Calculated properties

- the gas-phase dissociation SePhCl → SePh + Cl: PBE0-D3(BJ)//ωB97X-D3(BJ) (remark: not checked against measurements) bond dissociation energy at 0 K 2.50 eV
- the gas-phase dissociation SiCl(OMe)3 → SiCl(OMe)2 + OCH3: CCSD(T)//ωB97X-D3(BJ) (remark: not checked against measurements) bond dissociation energy at 0 K 5.35 eV
- the gas-phase dissociation Cr(CO)4(CNMe) → Cr(CO)4 + CNMe, CNMe: methyl isocyanide: PBE0-D3(BJ)//ωB97X-D3(BJ) (remark: not checked against measurements) bond dissociation energy at 0 K 1.96 eV
- dissociation of gaseous HfCl4(PH3) into HfCl4 and PH3: CCSD(T)//ωB97X-D3(BJ) (remark: not checked against measurements) bond dissociation energy at 0 K 0.40 eV
- the gas-phase dissociation InMe(NHtBu) → InMe + NHtBu: CCSD(T)//ωB97X-D3(BJ) (remark: not checked against measurements) bond dissociation energy at 0 K 1.40 eV
- the gas-phase dissociation Sc(vinyl)3 → Sc(vinyl)2 + C2H3: ωB97M-V//ωB97X-D3(BJ) (remark: not checked against measurements) bond dissociation energy at 0 K 3.60 eV
- gas-phase dissociation Ti(C5Me5)H3 → TiH3 + C5Me5: ωB97M-V//ωB97X-D3(BJ) (remark: not checked against measurements) bond dissociation energy at 0 K 3.79 eV
- the gas-phase dissociation Ni(OH)(dmamp) → Ni(dmamp) + OH, dmamp: 1-dimethylamino-2-methyl-2-propoxo: B2GP-PLYP-D3(BJ)//ωB97X-D3(BJ) (remark: not checked against measurements; spin-contaminated; an electronic state is unsure) bond dissociation energy at 0 K 4.82 eV
- gas-phase dissociation SbCl2(NHtBu) → SbCl2 + NHtBu: PBE0-D3(BJ)//ωB97X-D3(BJ) (remark: not checked against measurements) bond dissociation energy at 0 K 2.62 eV
- gas-phase dissociation Si(nBu)Cl3 → SiCl3 + nBu: CCSD(T)//ωB97X-D3(BJ) (remark: not checked against measurements) bond dissociation energy at 0 K 3.96 eV
- dissociation of gaseous Cr(CO)4(OH2) into Cr(CO)4 and H2O: PBE0-D3(BJ)//ωB97X-D3(BJ) (remark: not checked against measurements) bond dissociation energy at 0 K 1.02 eV